Computed values

the gas-phase dissociation SiHFClI⁺ → SiHFI⁺ + Cl by ωB97M-V//ωB97X-D3(BJ) (remark: not checked against measurements) => reaction energy for dissociation at 0 K 2.66 eV
Cl at the (10-12)[1-210] symmetric tilt grain boundary in hcp Ru, substituting for Ru 2.2 Å from the boundary plane, one solute atom per 0.69 nm² by r2SCAN (remark: this method missed its lab check) => ΔE_seg (bulk Ru substitutional reference, negative = exothermic segregation) -0.42 eV
rutile TiO₂ codoped with 4 Sc_Ti and 4 Sb_Ti per 8 f.u., lowest arrangement found, stress-free, space group Cmmm by PBEsol (remark: not checked against measurements) => ω_min of the optical phonons at Γ (24-atom cell, nonanalytic term excluded) 98 1/cm, maximum zone-center optical frequency ω_max for the 24-atom cell excluding LO-TO splitting 745 1/cm
amorphous Al₂O₃ film surface with an areal OH density of 7.2/nm², reaction MoCl5 → MoCl4* + Cl* at a full inhibitor layer of hexafluoroacetylacetone (enol) (bound by Hhfac + OH* → C5HO2F6* + H2O; 2.7 per nm²), 1.11 nm² surface unit cell by rev-vdW-DF2//r²SCAN+rVV10 (remark: not checked against measurements; an unconfirmed saddle; one patch of a glass that a learned potential made; the slab has a lower form) => transition-state energy relative to the separated reactants 1.72 eV, activation barrier relative to the adsorbed state 2.13 eV, shift of the transition-state energy by the inhibitor, inhibited less uninhibited surface, each at its best site 3.13 eV
Ti-site-substituted SrTiO₃ in the perovskite structure (1 Hf per 4 f.u.), (001) epilayer lattice-locked to LaNiO₃, P4 symmetry, pseudocubic axes ordered a ≤ b, one domain, strain held constant at 0 K by r²SCAN+rVV10 with PBEsol's Born charges and ε∞ (remark: this method missed its lab check; for one orientation of the dopants; the cell is polar, so this may be a frozen ferroelectric's response; omits the quantum motion that keeps real SrTiO3 non-polar) => effective dielectric constant perpendicular to the film plane over a ±1 MV/cm field range 39.9, out-of-plane polarization change ΔP⊥ under a field of 1 MV/cm applied in the stiffer sense 3.29 μC/cm2, energy density ∫E dP on charging to 1 MV/cm in the stiffer of the two out-of-plane directions 1.60 J/cm³
bare TiSi₂ (001) substrate (C54 phase), C atom (in C4H10N; bonded to 2 H, N and C; one of 2 alike) of reacted Ta(NtBu)(NEt2)3 (split into C12H29N3Ta (on Si and Ti) and C4H10N (on Si and Ti)), coverage 0.64 × 10¹⁴ cm⁻² by RPBE ΔSCF on r²SCAN+rVV10 geometries (remark: not checked against measurements; the thin slab distorts; the surface is metastable, as it has a lower form; other products may be lower) => core-level C 1s binding-energy shift (relative to C bonded to 2 H, N and C in gaseous Ta(NtBu)(NEt2)3, after adding the adsorbate-free surface's work function) -1.23 eV
a (100) superlattice of anatase TiO2 and ZrO2, 2 and 1 cation planes in turn, stress-free, space group C2/m, the ideal anatase cell's axes by PBEsol (remark: the same calculation in r2SCAN+rVV10 missed its lab check) => soft-mode frequency ωs in the a direction 159 1/cm, soft-mode frequency ωs in the b direction 60 1/cm, soft-mode frequency ωs in the c direction 282 1/cm, soft-mode fraction of the ionic dielectric tensor component ε_ion,aa 0.23, Δε_soft/ε_ion along b 0.24, fraction of the c-axis ionic permittivity due to the soft mode 0.69
the aqueous half-reaction [MoO2F(OH)(H2O)2] + e⁻ ⇌ [MoOF(OH)3]⁻ + H2O by r²SCAN-D4/SMD//B3LYP-D4 with no outer waters and a literature proton hydration energy (remark: the same calculation in ωB97M-V/SMD missed its lab check; the method's mean absolute error on like measurements is 0.26 V) => standard reduction potential vs. SHE -0.31 V
Pd5InP in P4/mmm, r2SCAN structure by PBEsol => Sharvin conductance per unit area through the (001) plane 0.298 ×10¹⁵ S/m², Sharvin conductance per unit area through the (100) plane 0.212 ×10¹⁵ S/m², Sharvin conductance per unit area through the (110) plane 0.224 ×10¹⁵ S/m², Sharvin conductance per unit area through the (101) plane 0.238 ×10¹⁵ S/m², Sharvin conductance per unit area through the (111) plane 0.234 ×10¹⁵ S/m²
2H-aluminium nitride, oxygen interstitial, charge -1, spin 1/2, about Cs symmetry, nucleus: O with 3 Al at 1.73 to 1.96 Å, part of the defect, 2.03 Å from the atom with the most spin by PBEsol on HSE06 geometries (remark: this charge is never the stable one) => ¹⁷O isotropic hyperfine coupling constant -78.4 MHz, electron–nuclear dipolar coupling constant T for ¹⁷O (A∥ = A_iso + 2T) -39.9 MHz, ¹⁷O quadrupole coupling constant -2.87 MHz, net unpaired spin inside the atomic Voronoi polyhedron 0.244 electrons
the aqueous cleavage of the Si-N bond of Si(NH2)2-NH in the ring Si(NH2)2NH(SiH2NH) (a cluster model of silicon nitride) by F⁻, 3 further explicit waters, etchant at 1 mol/L, associative path by ωB97M-V/SMD//B3LYP-D4 (remark: this method missed its lab check; the change with temperature is unreliable; ωB97M-V's Si-N barriers are far below those from measured etch rates) => largest free energy barrier at 80 °C measured from the reactants or any preceding minimum 66.2 kJ mol⁻¹, log10 k (Eyring, per bond, k in s⁻¹, 80 °C, 1 M etchant) 3.1
Σ = 13 (431)[-111] symmetrical tilt grain boundary decorated with cobalt in face-centred cubic Cu, on Cu sites, solute coverage 3.07 atoms/nm² by r2SCAN => shortest Co–Cu interatomic distance 2.44 Å, Bader charge on the cobalt solute 0.25 e, solute-induced expansion normal to the boundary (relative to the clean boundary) 0.01 Å, local magnetic moment on the Co solute 1.93 μ_B
the gas-phase oxidative addition Rh(acac) + H2 → RhH2(acac), acac: acetylacetonate by transition-state theory with Eckart tunneling on CCSD(T)//ωB97X-D3(BJ) (remark: the same calculation in ωB97M-V missed its lab check on rates; in ωB97M-V at 300 °C it's limited by collisions, so only an upper bound; a ground state's spin is unsure; a lower saddle may exist; needs a change of spin, so may be far slower; overstated, as the saddle lies below the reactants; may be far slower at low pressure; its basis overbinds saddles with such heavy atoms, so the barrier is probably too low) => log10 of the high-pressure-limit rate constant (cm³ molecule⁻¹ s⁻¹) for the singlet pathway at 100 °C -8.8, log10 of the high-pressure-limit rate constant (cm³ molecule⁻¹ s⁻¹) for the singlet pathway at 200 °C -8.8, log10 of the high-pressure-limit rate constant (cm³ molecule⁻¹ s⁻¹) for the singlet pathway at 300 °C -8.7, log10 of the high-pressure-limit rate constant (cm³ molecule⁻¹ s⁻¹) for the singlet pathway at 400 °C -8.7
HfO₂ in the polar orthorhombic phase (space group Pca2_1, No. 29) with uncompensated V_O on 1.56% of O sites, (001) film at -2% biaxial strain, Hf32O63 cell, lowest unconstrained path found for polarization reversal in 32 formula units by r²SCAN+rVV10 (remark: not checked against measurements; a path that begins at a vacancy wasn't tried) => polarization reversal barrier 34.3 meV per formula unit
pair of neutral H and F atoms in vacuum, lowest electronic state found, relative to the separated-atom limit by scalar-relativistic ωB97M-V (remark: not checked against measurements) => interatomic potential energy U(r) at r = 0.6 Å 1.601 eV, interatomic potential energy U(r) at r = 0.7 Å -3.412 eV, interatomic potential energy U(r) at r = 0.8 Å -5.452 eV
gas-phase silylation Ir(acac)(CO)2 + SiHCl3 → Ir(SiCl3)(CO)2 + Hacac, Hacac: acetylacetone (enol), acac: acetylacetonate by ωB97M-V//ωB97X-D3(BJ) => Eckart transmission coefficient for the highest-energy transition state at 100 °C 1, Eckart transmission coefficient for the highest-energy transition state at 200 °C 1, Eckart transmission coefficient for the highest-energy transition state at 300 °C 1, Eckart transmission coefficient for the highest-energy transition state at 400 °C 1